{"compound": "monoclinic ZrO2", "space_group": "P21/c", "system": "Cd on Zr's site, net spin 2 μB at charge +2 and 1 μB at charge +1", "method": "hybrid DFT (HSE06)", "remark": "the same atoms are lower as another defect; such energies were too low in their lab check", "vertical emission energy if radiative (electron capture at charge +2) [eV]": 3.78}
{"compound": "C-type Y2O3", "system": "Ti_Y, charge +2, spin 1/2, on the Y site with 6 O at a mean 2.28 Å, about C1 symmetry, nucleus: O with 3 Y at 2.25 to 2.36 Å, with the most spin", "method": "PBEsol on HSE06 geometries", "isotropic ¹⁷O hyperfine coupling a [MHz]": -21.1, "axial ¹⁷O hyperfine coupling b (A∥ = a + 2b) [MHz]": -84.3, "quadrupole coupling eQVzz/h of ¹⁷O [MHz]": -9.89, "net spin on the atom (in its Voronoi cell) [electrons]": 0.577}
{"compound": "amorphous In-Ga-Zn-O (In:Ga:Zn = 1:3:2)", "system": "O atom (bonded to 1 In and 2 Ga; 3.86 Å from the defect) at interstitial H (charge -1; as a hydroxyl; nearest metals Zn at 2.4 Å, Zn at 2.4 Å, Zn at 2.4 Å, Ga at 2.6 Å and In at 2.7 Å)", "method": "DFT (r2SCAN)", "remark": "not checked against measurements; a learned potential made the glass; metals trap two of the electrons, and in HSE06 such forms are almost never as stable as charge +1; includes a lasting rearrangement of the glass; without the cell's charged background, about 0.2 eV higher per unit of positive charge; with the core hole its sign may differ", "initial-state O 1s binding-energy shift (relative to its element's mean in the defect-free film) [eV]": 0.15, "initial-state O 1s binding-energy shift (relative to the same atom without the defect) [eV]": -0.34}
{"compound": "diamond cubic Si", "space_group": "Fd-3m", "system": "Zn on Si's site next to interstitial Ni, charge 0, spin 1, about C3v symmetry, nucleus: Si with 4 Si at 2.35 to 2.37 Å, 4.3 Å from the atom with the most spin, mean of 6 alike", "method": "DD-PBE0 on HSE06 geometries", "remark": "the ground state is unsure; the isotropic part lacks core polarization", "isotropic ²⁹Si hyperfine coupling a [MHz]": -3.96, "axial ²⁹Si hyperfine coupling b (A∥ = a + 2b) [MHz]": -1.37}
{"compound": "reaction Al(CH3)3* → Al(CH3)2* + CH3* on Al-terminated RuAl(100) precovered with 2.5 Me-amd per nm²", "system": "1.61 nm² cell, Me-amd: N,N'-dimethylacetamidinate", "method": "r²SCAN+rVV10//rev-vdW-DF2", "remark": "the same calculation in rev-vdW-DF2 missed its lab check on clean surfaces' barriers; the layer rearranges into a higher form than its reference, and a lower one may exist", "activation barrier from the adsorbed reactant [eV]": 1.16, "reverse activation barrier from the separately adsorbed products [eV]": 0.94}
{"compound": "third transition state, OH⁻(aq) cleavage of Si-Si in Si(SiH3)(OH)2-SiH3 (cluster model of Si)", "system": "1 further explicit water, etchant at 1 mol/L, associative path; at this point: H transfer", "method": "B3LYP-D4/C-PCM", "Si-Si distance (bond to the leaving group) [Å]": 4.034, "magnitude of the imaginary frequency [cm-1]": 1174}
{"compound": "amorphous In-Zn mixed oxide with a molar In-to-Zn ratio of 1:2", "system": "O atom (bonded to 1 In and 3 Zn at 2.01 to 2.13 Å), pristine, quenched model 7", "method": "LAK on r²SCAN geometries", "remark": "such values missed their lab check; a learned potential made the glass", "quadrupole coupling C_Q of ¹⁷O [MHz]": -1.52}
{"compound": "cubic La2O3", "system": "Sn_La, at the 8a Wyckoff position with 6 O nearest neighbours, average distance 2.45 Å", "method": "hybrid DFT (HSE06)", "remark": "this method missed its lab check", "highest stable charge [e]": 1, "lowest stable charge [e]": -3}
{"compound": "amorphous SiO2 surface model (OH coverage = 4.1 nm⁻²)", "system": "band of the Si-O stretch of O bonded to Mo and Si (mixed with the Si-O stretch of OH bonded to Si; 2 modes per cell) at the reacting site after the step O-H* + (O)2MoCl3* → (O)3MoCl2* + HCl (earlier: MoCl5 binds at O-H and loses Cl as HCl, then the grafted group loses Cl as HCl to another O-H), cell area 1.5 nm²", "method": "rev-vdW-DF2", "remark": "not checked against measurements; one small patch, and a learned potential made the glass; the product may have lower forms", "infrared intensity (per cell, field normal to the surface) [km/mol]": 55}
{"compound": "clean (110) facet of NiAl", "system": "ordered monolayer of the alcohol C8H18O (R-OH → RO* + ½ H2, R = octyl), coverage 3.46 molecules nm⁻², 2 per surface cell", "method": "rev-vdW-DF2", "remark": "this kind of calculation missed its lab check", "monolayer thickness (from the uncoated surface's top atom to the molecules', not counting H) [Å]": 8.1}
{"compound": "RhSi", "space_group": "Pnma, orthorhombic", "system": "Au diffusion by exchange with a vacancy, Si-substitutional, in a pair with V_Si, axes chosen so that c > a > b", "method": "optB86b-vdW on r²SCAN geometries", "remark": "not checked against measurements; activation energies built on it missed their lab check", "migration barrier (along [010]) [eV]": 0.82, "upper bound on the migration barrier (in all three dimensions) [eV]": 2.01, "top of the highest hop in which the guest moves (above the lowest guest-vacancy pair) [eV]": 0.21}
{"compound": "MoP", "space_group": "P-6m2, hexagonal", "system": "freestanding 3.02 nm thick membrane with (0001) surface orientation, made, 19 atomic layers thick, Mo-terminated top and bottom, top side covered with 5.5 ordered H adatoms per nm²", "method": "RPBE on rescaled r²SCAN geometries", "density of states at the Fermi level (per atom of the conductor) [states/(eV atom)]": 0.555}